Calculated properties

r²SCAN+rVV10 gives the RuAl(110)–rhombohedral perovskite-type LaAlO₃(112̄0) interface a spacing of 1.61 Å.
r²SCAN+rVV10 with HSE06 band edges gives cubic BN(110) deposited on cubic LaAlO₃(110) a valence offset (film less substrate) of 1.62 eV and a conduction offset (film less substrate) of 2.54 eV.
r²SCAN+rVV10 gives P42/mnm RuO2(100) on P4/mmm SrNb4O6(001) a work of separation of 1.95 J/m², a shortest distance across of 2.26 Å and a contact potential of 3.91 eV.
r²SCAN+rVV10 predicts that cubic AlAs(110) deposited on tetragonal ZnSiAs₂(110), coincidence cell 2 (remark: not checked against measurements) has a valence offset (film less substrate) of -0.39 eV and a conduction offset (film less substrate) of -0.05 eV.
HSE06 predicts that Cd in place of Ga or In at the interface of In0.5Ga0.5As on InP(001) (1.43×10¹⁴ per cm²) has a segregation energy (from the interior of InP) of -0.25 eV, a segregation energy (from the interior of In0.5Ga0.5As) of 0.07 eV and a partition energy (inside In0.5Ga0.5As less inside InP) of -0.32 eV.
r²SCAN with HSE06 band edges gives an IrGe/InGaP₂(110) Schottky junction (remark: this method failed a lab check: a barrier's change between two contacts on one III–V crystal; this method failed a lab check: a barrier's change between two nitrides or other such compounds on Si or Ge) an electron barrier of 0.93 eV and a hole barrier of 0.80 eV.
HSE06 + SOC gives the interface of Ga₀.₉₃₇₅In₀.₀₆₂₅Sb with AlSb, pseudomorphic on InAs₀.₈₁₂₅Sb₀.₁₈₇₅(001) an electron barrier from the first layer into the second of 0.628 eV, a hole barrier from the first layer into the second of 0.496 eV, a calculated first layer's gap of 0.412 eV and a calculated second layer's gap of 1.536 eV.
r2SCAN predicts that GaN with an amorphous Mg₀.₇Lu₀.₃O₀.₇N₀.₃ overlayer (remark: a learned potential made the glass) has an insulator density of 5.439 g/cm³ and an insulator's optical permittivity of 3.911.
r²SCAN+rVV10 predicts that tetragonal Mo₂B(101)/tetragonal Rb₂CaH₄(001) (remark: this method failed a lab check: work of separation) has a work of separation of 1.06 J/m².
r²SCAN+rVV10 gives TiSi₂(021) (Cmcm)/cubic GaP(110) a shortest distance across of 2.22 Å and an interface dipole of 0.33 eV.
r²SCAN+rVV10 with HSE06 band edges predicts that Fm-3m ZrO2(111) on Cmcm CaSO4(100) has a valence offset (film less substrate) of 0.81 eV and a conduction offset (film less substrate) of -2.41 eV.
r²SCAN+rVV10 gives trigonal GeO₂(101̄0)/orthorhombic Ca₃Ti₂O₇(110) a shortest distance across of 1.75 Å.
r²SCAN with HSE06 band edges predicts that a NbRh/GaN(0001̄) Schottky junction (remark: this method failed its lab check) has an electron barrier of 0.64 eV and a hole barrier of 2.51 eV.
r2SCAN gives a Ti₅Si₃/α-Ga₂O₃(112̄0) Schottky junction an interface energy of -2.50 J/m².
r²SCAN+rVV10 gives monoclinic Ta₂O₅(110)/hexagonal BeO(101̄0) a work of separation of 0.87 J/m², a shortest distance across of 1.69 Å and an interface dipole of -0.47 eV.
a dielectric-dependent hybrid + SOC gives the interface of AgSbO₃ with LaGaO₃, pseudomorphic on LaGaO₃(001) a hole barrier from the first layer into the second of 0.796 eV, a calculated first layer's gap of 1.029 eV and a calculated second layer's gap of 5.822 eV.
r2SCAN predicts that hafnium in titanium has a slope of the stacking-fault energy of -0.827 mJ/m² per at.%, a stacking-fault energy of the pure metal of 349.498 mJ/m² and a volume added per dissolved atom of 5.187 Å³.
r²SCAN+rVV10 gives hexagonal Ni₃N(0001)/trigonal Ag₂BaS₂(0001) a shortest distance across of 2.35 Å and an interface dipole of 1.61 eV.
dielectric-dependent PBE0 gives amorphous BeZrO3 on GaN (remark: a learned potential made the glass) a calculated insulator gap of 6.055 eV.
r²SCAN+rVV10 gives Pbcn W2C(101) on P-3m1 Pr2O2Se(0001) a shortest distance across of 1.98 Å and an interface dipole of 1.75 eV.
r²SCAN+rVV10 gives the Tl(0001)–MnP-type NiGe(111) interface a work of separation of 1.17 J/m², a work of adhesion (at most twice the metal's surface energy) of 0.94 J/m², a contact angle of 0 degrees and a spacing of 1.94 Å.
r²SCAN with HSE06 band edges predicts that ZrB2 on 6H-SiC(000-1) (remark: this method failed its lab check) has an electron barrier of 0.33 eV and a hole barrier of 2.58 eV.
r²SCAN+rVV10 with HSE06 band edges predicts that P63/mmc InSe(0001) on Fm-3m K2Pt(111) has a valence offset (film less substrate) of -1.35 eV and a conduction offset (film less substrate) of -2.05 eV.
r²SCAN+rVV10 gives monolayer GeS supported on Pt(110) (remark: the sheet didn't stay whole) a unrelaxed work of separation of 3.712 J/m², a spacing of 1.472 Å, a work function of the contact of 5.429 eV and a change of vacuum level on adding the sheet of -1.120 eV.
r²SCAN+rVV10 predicts that F-43m ZnSe(110) on I4mm BaSrTi2O6(100) [perovskite (110)] has a work of separation of 0.89 J/m², a shortest distance across of 2.01 Å and an interface dipole of 1.86 eV.
r2SCAN gives a CuTe/3C-SiC(100) Schottky junction an interface energy of 1.37 J/m².
r²SCAN+rVV10 predicts that tetragonal Ti₅Si₄(100)/monoclinic CuNbO₃(110) has a shortest distance across of 1.92 Å and an interface dipole of -0.95 eV.
r²SCAN+rVV10 with HSE06 band edges gives a cubic ThSe(100)/tetragonal Cu₂CdSiTe₄(001) stack (remark: this method failed a lab check: a barrier's change between two metals on one substrate) an electron barrier of 0.14 eV and a hole barrier of 1.00 eV.
r²SCAN+rVV10 with HSE06 band edges predicts that R-3m CuAlO2(01-12) on F-43m AlAs(110) has a valence offset (film less substrate) of -0.75 eV and a conduction offset (film less substrate) of 0.76 eV.
r2SCAN predicts that 4H-SiC with an amorphous Al₀.₇Ti₀.₃O₁.₆₅ overlayer (remark: a learned potential made the glass) has an insulator density of 3.057 g/cm³ and an insulator's optical permittivity of 3.242.
r2SCAN gives crystalline Os/amorphous ZrO₂ (remark: a learned potential made the glass) a work function of the parted electrode of 5.292 eV and a unrelaxed work of separation of 1.469 J/m².
r2SCAN gives CoZn on amorphous ZrO2 (remark: a learned potential made the glass) a work function of the parted electrode of 4.045 eV and a unrelaxed work of separation of 1.064 J/m².